{"formula": "rhombohedral Sn₂Rb₂O₃(101̄7) slab", "sg": "R3̄m, No. 166", "xc": "r2SCAN+rVV10", "surface energy σ [J/m2]": 0.53}
{"formula": "Ti2TcOs", "sg": "Fm-3m", "case": "(210) surface", "xc": "r2SCAN", "surface energy σ [J/m2]": 3.16}